LDA gives a (110)-oriented As4 Ca3 Pd2 surface in C2/m (8.1 Å thick layer) a vacuum work function of 3.9 eV.
GGA-PBEsol gives a (11-20)-oriented Ge1 Hf1 Ir1 surface in P63mc (10.6 Å thick layer) (remark: doubtful: the cells may differ in a second way, such as a distortion that only some of them made, so their differences needn't come from the stated change) a vacuum work function of 4.4 eV.
SCAN+rVV10 predicts that the (110) surface of MgSc3In2 in P4/mmm (5.0 Å film) has a vacuum work function of 4.1 eV.
AM05 predicts that a (11-20)-oriented Ge4 Pd1 Pt2 surface in R-3m (7.9 Å thick layer) has a vacuum work function of 4.5 eV.
WC gives a (110)-oriented Ni2 W1 surface in Immm (6.4 Å thick layer) a vacuum work function of 4.9 eV.
SG4 predicts that a (101)-oriented Ag1 Sc4 Zr1 surface in P4/mmm (9.3 Å thick layer) has a vacuum work function of 3.2 eV.
r²SCAN predicts that a (110)-oriented Se1 Zn1 surface in P42/mnm (12.1 Å thick layer) (remark: doubtful: the cell's symmetry or starting geometry may have kept it from a lower structure) has a vacuum work function of 4.9 eV. In experiments on Se1 Zn1 (F-43m), the work function is 4.84 eV.
HSE predicts that a (010)-oriented S2 Sb1 Te3 Y6 surface in C2/m (12.3 Å thick layer) has a vacuum work function of 2.8 eV.